Crystal	Symmetry	System	Functional	Remark	Photon energy at which absorption reaches 1 per μm [eV]
ZrRb<sub>2</sub>S<sub>3</sub>	Cmcm, #63	gap: HSE06, wavelength: 589, thickness: 500	r2SCAN+rVV10 with independent particles and HSE06's gap, where absorption reaches 1 per μm	-	2.65
ZnNa<sub>4</sub>PCl<sub>3</sub>	P-3m1, #164	-	r2SCAN+rVV10 with independent particles and HSE06's gap, where absorption reaches 1 per μm	by direct transitions alone, 0.07 eV above the indirect gap	2.41